When a Ga atom (bonded to 5 O; to 4 O without the defect; 3.57 Å from the defect) at interstitial H (charge -1; as a hydroxyl; nearest metals Ga at 2.2 Å, Zn at 2.5 Å, Ga at 2.5 Å, Ga at 2.7 Å and Ga at 3.1 Å) in amorphous ternary oxide containing gallium and zinc in a mole ratio of 5 to 1 is calculated with LAK on r2SCAN geometries (remark: such values missed their lab check; a learned potential made the glass; metals trap two of the electrons; includes a lasting rearrangement of the glass), the ⁷¹Ga quadrupole coupling C_Q (eQV_zz/h) is -9.4 MHz.
When a Ga atom (bonded to 4 O; to 5 O without the defect; 2.38 Å from the defect) at an O vacancy holding one H (charge +1; as H on metal; the missing O was bonded to 2 In and 2 Ga; nearest metals Ga at 1.9 Å, In at 2.3 Å, Ga at 2.4 Å, In at 2.5 Å and Ga at 3.4 Å) in amorphous ternary oxide containing indium and gallium in a mole ratio of 3 to 1 is calculated with r2SCAN (remark: such values missed their lab check; a learned potential made the glass; the structure isn't a minimum in HSE06; includes a lasting rearrangement of the glass), the ⁷¹Ga quadrupole coupling C_Q (eQV_zz/h) is 16.5 MHz and the quadrupolar asymmetry parameter η_Q is 0.52.
When a Ga atom (neighbours O at 1.87, 1.91, 1.92 and 1.99 Å; H at 1.80 Å; nearest metal Zn at 2.84 Å; 1.8 Å from the defect) at interstitial H (charge -1; as H on metal; nearest metals Ga at 1.8 Å, In at 1.9 Å, Ga at 2.6 Å, In at 2.8 Å and Zn at 3.5 Å) in non-crystalline InGaZnO₄ formed by cooling at 3 kelvin per picosecond is calculated with r2SCAN (remark: such values missed their lab check; a learned potential made the glass; usually not the lowest form at this charge; includes a lasting rearrangement of the glass), the ⁷¹Ga quadrupole coupling C_Q (eQV_zz/h) is 11.9 MHz and the quadrupolar asymmetry parameter η_Q is 0.73.
When a Ga atom (bonded to 4 O; 3.09 Å from the defect) at interstitial H (charge -1; as H on metal; nearest metals Zn at 1.6 Å, Ga at 1.7 Å, Ga at 3.1 Å, Zn at 3.2 Å and Zn at 3.4 Å) in amorphous Ga-Zn oxide (Ga:Zn = 1:5) is calculated with HSE06 on r2SCAN geometries (remark: such values missed their lab check; a learned potential made the glass; usually not the lowest form at this charge), the ⁷¹Ga quadrupole coupling C_Q (eQV_zz/h) is 25.1 MHz.